Calculated properties

V2CrPd (space group Ama2)
functional: DFT-LDA
net magnetization: 0.00 μ_B/atom

Pt3Ir2Al (space group Cmmm)
functional: r2SCAN meta-GGA
lattice constant a: 3.862 Å
lattice parameter b: 11.63 Å
unit-cell parameter c: 7.811 Å
volumetric mass density: 18.86 g/cm^3
mean NN distance: 2.675 Å
average distance from Al to its 12 nearest neighbors: 2.734 Å

Rh2AsBi (space group P21/c), neutral Bi vacancy, 32-atom cell, from the pure elements
functional: HSE06 hybrid DFT
remark: doubtful: it includes the strain energy of another functional's geometry
E_form: 2.10 eV

In4GaAl3N8 (space group P3m1), B substituting for Al (site 3 of 3), 1 in 9
functional: r2SCAN-L
substitution energy E_sub: 3.58 eV

SrAuSi (space group P6_3/mmc)
functional: r2SCAN meta-GGA
remark: doubtful
density of states N(E) averaged over approximately EF ± 0.4 eV: 0.548 states/eV per atom

ZnSnBi2(110) (space group I-42d), 4.6 Å film
functional: r2SCAN meta-GGA
VBM depth below vacuum: 4.59 eV

Ca3YHf2As6(010) (space group C2/m), 5.9 Å film
functional: MS0
work function φ: 4.33 eV

CdHg3SSe3 (space group Amm2)
functional: SCAN+rVV10
ΔH_mix relative to Cd4SSe3 (Amm2) and Hg4SSe3 (Amm2): -2.521 meV/atom